{"formula": "bare W(110)", "case": "SiH2I2 adsorbed on a full inhibitor layer of aniline (bound by aniline → C6H6N* + ½ H2; 2.7 per nm²), less one molecule per cell,, 1.48 nm² cell, gas at 10 Pa", "xc": "transition-state theory on r2SCAN+rVV10", "remark": "not checked against measurements; with estimated vibrations", "log10 of the equilibrium fractional coverage by the intact molecule at 400 °C, ignoring reactions": 0.0}
{"formula": "clean (100) surface of copper", "case": "reaction HfCp(NMe2)3 → C11H22HfN3* + H* (by C-H scission; HfCp(NMe2)3 = (cyclopentadienyl)tris(dimethylamido)hafnium), 1.01 nm² supercell", "xc": "rev-vdW-DF2//r2SCAN+rVV10", "remark": "r2SCAN+rVV10 missed its lab check on barriers; crowded by its periodic images", "transition-state energy referenced to the reactants at infinite separation [eV]": 0.01}
{"formula": "amorphous HfO₂ with 6.7×10¹⁴ OH/cm²", "case": "reaction LaCp3 → La(C5H5)2* + C5H5* (LaCp3 = tris(cyclopentadienyl)lanthanum), in-plane cell area 1.19 nm², pressure of the gas 10 Pa", "xc": "transition-state theory on rev-vdW-DF2//r2SCAN+rVV10", "remark": "this method missed its lab check on sticking probabilities; one patch of a glass that a learned potential made; with estimated vibrations", "base-10 logarithm of the unimolecular rate constant from the adsorbed state in s⁻¹ at 250 °C": 5.6}
{"formula": "dried a-SiO₂ with strained, exposed Si sites and 1.4 free OH/nm²", "case": "reaction Ru(EtCp)2 → RuC14H17* + H* (Ru(EtCp)2 = bis(ethylcyclopentadienyl)ruthenium) at a full inhibitor layer of aniline (bound by aniline → C6H6N* + H*; 1.4 per nm²), less one molecule per cell,, 1.45 nm² supercell", "xc": "r2SCAN+rVV10", "remark": "not checked against measurements; an unconfirmed saddle; one patch of a glass that a learned potential made; the slab has a lower form", "transition-state energy referenced to the reactants at infinite separation [eV]": -0.44}
{"formula": "TiN (100), bare", "case": "reaction Y(MeCp)3 → Y(MeCp)2* + MeCp* (Y(MeCp)3 = tris(methylcyclopentadienyl)yttrium) at a full inhibitor layer of butanethiol (bound by BuSH → C4H9S* + ½ H2; 5.6 per nm²), 1.78 nm² supercell", "xc": "r2SCAN+rVV10", "remark": "not checked against measurements; a structure isn't fully relaxed; a surface atom is drawn up, over an unknown barrier; from a constrained structure, not a true saddle; its electronic state is in doubt; the reference layer relaxed to a lower form", "transition-state energy referenced to the reactants at infinite separation [eV]": 7.58, "activation barrier from the adsorbed state [eV]": 8.16, "change in transition-state energy on inhibition, inhibited minus uninhibited, most favourable site on each surface [eV]": 8.21}
{"formula": "clean (0001) surface of ruthenium", "case": "bis(cyclopentadienyl)dimethylhafnium adsorbed on a full inhibitor layer of (dimethylamino)trimethylsilane (bound by SiMe3(NMe2) → SiC5H14N* + ½ H2; 1.9 per nm²), 1.57 nm² supercell", "xc": "r2SCAN+rVV10", "closest H···H contact between the adsorbed molecule and the inhibitor layer [Å]": 2.20, "precursor Hf height relative to the top of the undisturbed layer (highest heavy atom) [Å]": 2.7, "net Bader charge of the adsorbed molecule [e]": 0.00}